DFT results

HSE predicts that KLaSiSe4 (P21) has a calculated band gap of 2.99 eV.

HSE gives Cs6GaSb3 (P21/m) an energy of formation of -0.49 eV/atom.

r2SCAN+rVV10 predicts that In24RuAs7Se24 (#1) (remark: the magnetic order is undecided) has a net moment of 0.02 μB/atom.

a constant relaxation time in r2SCAN with spin-orbit coupling gives ScInTe3 (Cmc21) (temperature: 300, doping: 20) a Seebeck coefficient with 10²⁰ electrons per cm³ at 300 K from the bands alone of -160 μV/K and a Seebeck coefficient with 10²⁰ holes per cm³ at 300 K from the bands alone of 76 μV/K.